First-principles data

crystal	case	theory	remark	ΔG at 25 °C from the lower to the upper of the two points defining the ωB97M-V barrier [kJ/mol]
Si-O bond rupture in the Si(CH₂OH)(OH)₂-OSiH₃ model cluster by H₃PO₄-assisted water attack in aqueous solution, representing a low-k film or a silane monolayer	3 further explicit waters, etchant at 1 mol/L, associative path	B3LYP-D4/C-PCM	this method missed its lab check	75.4